Computed values

Compound & Space group & System & Method & Result \\
\hline
TlRb5C2O6F2 & Pm, #6 & - & r²SCAN & volume per atom 18.6 Å^3/atom \\
ordered Ge0.5Si0.5O2 & Cmmm, #65 & (010) plane strained biaxially by +0.8% & r²SCAN & maximum first-shell bond length around silicon 1.810 angstrom; lattice strain Δd/d0 of the (010) planes -0.214 % \\
Ir2V3Nb3 & R32, #155 & - & GGA-PBEsol & DOS near EF (about ±0.4 eV) 0.856 states/eV per atom; largest normal-mode wavenumber at the simulation cell's Brillouin-zone center 317.4 cm-1; mixing energy relative to Nb3Ir and V3Ir in the Pm-3n structure 43.85 meV per atom \\
SrV2PdS8 & P-3 & - & PET-MAD-S 1.6 (machine-learned potential) & volume per atom 21.7 Å^3/atom \\